Simulation summary

Task: estimate the r²SCAN result for Alᵢ in ordered Mg₀.₂₅Zn₀.₇₅Se in P-43m (atomically ordered alloy).
Answer: d_min(Al–Se), q = +3 2.39 Å